{"formula": "FeCrNb₄B₄", "sg": "P4/m", "xc": "HSE06 hybrid DFT", "calculated band-gap energy [eV]": 0.00}